Computed values

Au₃CuBi₂In₂Sn [P3m1]
functional: PET-OMAD-S (machine-learned potential)
remark: doubtful: the cell and its end members may not have kept one structure
energy of mixing from Au3Bi3In2Sn and Au3Cu3In2Sn in the P3m1 structure: 19.59 meV/atom